{"formula": "bromargyrite (AgBr)", "case": "S substitutional on Br (S_Br), 1/16 substitution", "xc": "MACE-MPA-0 (machine-learned potential)", "substitution energy [eV]": 0.96}
{"formula": "ScBN2", "sg": "C2/m", "case": "(100) surface, 10.1 Å film", "xc": "DFT (PBE)", "workfunction [eV]": 4.72}
{"formula": "Sb4SSeTe4", "sg": "Pm", "case": "sheet, 2 layers", "xc": "HSE06@PBE", "remark": "doubtful", "IP [eV]": 5.57}
{"formula": "PbSi2", "sg": "P3m1", "xc": "RPBE", "DOS within ~0.2 eV of E_F [states/eV per atom]": 0.102}